Simulation summary

Crystal  System  Functional  Remark  Result
amorphous SiO2 with 4.1 OH per nm²  band of the O-H stretch of hydrogen-bonded OH bonded to Ru and Si (one mode per cell) at the reacting site before the step O-H* + O-Ru(C5H5)* → (O)2Ru* + CpH (earlier: RuCp2 binds at O-H and loses Cp as CpH), 1.5 nm² cell  r²SCAN+rVV10  one small patch, and a learned potential made the glass  mean length of the bonds involved in the stretch 0.985 angstrom; Cartesian harmonic force constant k coupling the two atoms along their bond 38.5 eV/Å²; H-bond contact distance between H and O 1.79 angstrom
a-InGaZnO<sub>4</sub> surface at a coverage of 6.9 OH/nm²  band of the antisymmetric Sn-C stretch of CH3 bonded to Sn (2 modes per cell) at the reacting site before the step O-SnMe3* + H2O → O-SnMe2(OH)* + CH4 (earlier: SnMe4 binds at O-H and loses Me as CH4), cell area 1.2 nm²  DFT-PBEsol  one small patch, and a learned potential made the glass  mean length of the bonds involved in the stretch 2.135 angstrom
clean Ru(0001)  band of the C-C stretch of CH bonded to two C, Pt and Ru (mixed with the bend of CH bonded to two C, Pt and Ru; the lower in wavenumber of 2 such; 2 modes per cell) at the reacting site after the step Pt(MeCp)Me3 → C9H15Pt* + H* (Pt(MeCp)Me3 dissociates at a C-H bond of the ring's methyl), cell area 1.0 nm²  DFT-PBEsol  the product may have lower forms  mean length of the bonds involved in the stretch 1.480 angstrom
otherwise H-terminated Si(110)  band of the Si-H stretch of SiH bonded to Ge and two Si (one mode per cell) beside the reacting site before the step SiH2Cl2(g) → SiHCl2* + H* (at two bonded surface atoms (bare Ge and bare Ge)), cell area 1.3 nm²  rev-vdW-DF2  -  mean length of the bonds involved in the stretch 1.511 angstrom
hydroxylated α-Al2O3(0001), with 15.3 bridging OH per nm²  band of the symmetric Mo-F stretch of F bonded to Mo (one mode per cell) at the reacting site after the step O-H* + O-MoF5* → (O)2MoF4* + HF (earlier: MoF6 binds at O-H and loses F as HF), 1.4 nm² cell  r²SCAN+rVV10  the product may have lower forms  mean length of the bonds involved in the stretch 1.885 angstrom; Cartesian harmonic force constant k coupling the two atoms along their bond 18.3 eV/Å²
bare MgO(100)  band of the Mg-N stretch of N bonded to two C and Mg (mixed with the skeletal bend at N bonded to two C and Mg; motion of the slab's own bonds; one mode per cell) at the reacting site after the step SiMe3(NMe2) → SiMe3* + NMe2*, 1.4 nm² cell  HSE06-D3(BJ)  the product may have lower forms  mean length of the bonds involved in the stretch 2.076 angstrom
Ge(100)-(2×1), with one H on each dimer atom  band of the symmetric Hf-N stretch of N bonded to two C and Hf (mixed with the rock of CH3 bonded to N; symmetric N-C stretch of CH3 bonded to N; one mode per cell) at the reacting site after the step Ge-H* + Hf(NMe2)4 → Ge-Hf(NMe2)3* + HNMe2, 1.3 nm² cell  rev-vdW-DF2  the product may have lower forms  mean length of the bonds involved in the stretch 2.014 angstrom
hydroxyl-covered monoclinic ZrO<sub>2</sub>(001) with 7.5 bridged OH groups per nm²  band of the Si-O stretch of O bonded to Si and two Zr (mixed with the skeletal bend at Si bonded to three C and O; one mode per cell) at the reacting site after the step O-H* + SiMe3(NMe2) → O-SiMe3* + HNMe2, cell area 1.1 nm²  rev-vdW-DF2  the product may have lower forms  mean length of the bonds involved in the stretch 1.681 angstrom
In<sub>0.5</sub>Ga<sub>0.5</sub>P(001)(2×2)-H  band of the P-P stretch of PH2 bonded to P (one mode per cell) at the reacting site after the step PH3(g) + H* → PH2* + H2(g) (at a surface P atom; with one H on each dimer), cell area 1.3 nm²  rev-vdW-DF2  the product may have lower forms  mean length of the bonds involved in the stretch 2.206 angstrom
β-Si3N4(0001) with 6.0 NH2 and 6.0 NH per nm²  band of the antisymmetric Si-N stretch of NH bonded to two Si (one mode per cell) at the reacting site after the step N-H* + Hf(NMe2)4 → N-Hf(NMe2)3* + HNMe2, 1.5 nm² cell  DFT-PBEsol  the product may have lower forms  mean length of the bonds involved in the stretch 1.714 angstrom
hydroxylated monoclinic HfO2(-111), with 2.3 terminal OH and 2.3 bridging OH per nm²  band of the C-C stretch of CH bonded to two C and Hf (mixed with the bend of CH bonded to two C and Hf; the higher in wavenumber of 2 such; 4 modes per cell) at the reacting site after the step O-H* + HfCp2Cl2 → O-Hf(C5H5)2Cl* + HCl, 1.3 nm² cell  DFT-PBEsol  the product may have lower forms  mean length of the bonds involved in the stretch 1.418 angstrom
clean Mo(110)  band of the antisymmetric Mo-N stretch of NH2 bonded to two Mo (2 modes per cell) at the reacting site after the step N2H4 → NH2* + NH2* (N2H4 dissociates at its N-N bond), cell area 1.1 nm²  r²SCAN+rVV10  the product may have lower forms  mean length of the bonds involved in the stretch 2.177 angstrom; Cartesian harmonic force constant k coupling the two atoms along their bond 7.1 eV/Å²
clean W(110)  band of the Hf-Cl stretch of Cl bonded to Hf and W (one mode per cell) at the reacting site after the step HfCl4 → HfCl3* + Cl*, cell area 1.1 nm²  rev-vdW-DF2  the product may have lower forms  mean length of the bonds involved in the stretch 2.433 angstrom
Ir(111) covered by a quarter monolayer of fcc-hollow O in a (2×2) structure  band of the C-C stretch of CH bonded to two C and Ru (the lower in wavenumber of 2 such; one mode per cell) at the reacting site after the step RuCp2 → Ru(C5H5)* + C5H5*, cell area 1.0 nm²  rev-vdW-DF2  the product may have lower forms  mean length of the bonds involved in the stretch 1.434 angstrom
clean Co(0001)  band of the C-C stretch of CH bonded to two C (mixed with the bend of CH bonded to two C and Co; the highest in wavenumber of 4 such; 2 modes per cell) at the reacting site after the step aniline → NHPh* + H* (aniline dissociates at a bond to H), cell area 0.8 nm²  DFT-PBEsol  the product may have lower forms  mean length of the bonds involved in the stretch 1.444 angstrom